| crystal | space group | theory | enthalpy of formation [eV atom⁻¹] |
|---|---|---|---|
| orthorhombic Al4Si3O12 | Pmma | HSE06 hybrid DFT | -2.91 |
| tetragonal AgBS2 | I-42d | r2SCAN+rVV10 | -0.34 |
| monoclinic Tl2Sb2O9P2 | C2/c | r2SCAN meta-GGA | -1.81 |
| cubic SnSc3N | Pm-3m | DFT (PBEsol) | -1.30 |